First-principles data

[DFT (PBEsol)] Nb2O8TiV (#8), -1.5% strain applied along the [010] axis: magnetization M = 0.18 μ_B/atom
[DFT (PBE)] Sc11IrCo3 (Fm-3m): magnetization M = 0.00 μ_B/atom
[r2SCAN meta-GGA] zircon-type thulium vanadate, +2% strain applied along the [110] axis: magnetization M = 0.33 μ_B/atom
[SCAN] LaCrTeO6 (P-31m): magnetization M = 0.26 μ_B/atom
[rSCAN] NbSe4V (#187): magnetization M = 0.15 μ_B/atom
[DFT (PBE)] Bi3Cu9Mn2 (#38): magnetization M = 0.56 μ_B/atom
[DFT (PBE)] Li3V3NbO8 (C2/m): magnetization M = 0.12 μ_B/atom
[r2SCAN meta-GGA] Na2Ni4O7Zn2 (#102): magnetization M = 0.00 μ_B/atom
[DFT (PBE)] CrMn2Sn (#225), same cell size and shape as WMn2Sn (remark: doubtful: the cells may be in different spin or electronic states, so their differences needn't come from the stated change): magnetization M = 0.58 μ_B/atom
[DFT (PBE)] AlFeLa2O6 (#123) (remark: doubtful): magnetization M = 0.25 μ_B/atom
[WC] Co6Pd (#164): magnetization M = 1.43 μ_B/atom
[mBJ] Fe2HfO6Sr (#146), (0001)-plane biaxial strain: +2%: magnetization M = 0.00 μ_B/atom
[DFT-LDA] CGT (CrGeTe3), freestanding sheet, biaxial in-plane strain ε = +2.4%: magnetization M = 0.60 μ_B/atom
[RPBE] cubic perovskite O3SrV: magnetization M = 0.08 μ_B/atom
[DFT (PBEsol)] barium nickel fluoride (BaNiF4) (#36): magnetization M = 0.33 μ_B/atom
[DFT (PBEsol)] nickel orthotellurate (Ni3TeO6) (#146), +2% (0001) biaxial strain, out-of-plane dimension fixed: magnetization M = 0.20 μ_B/atom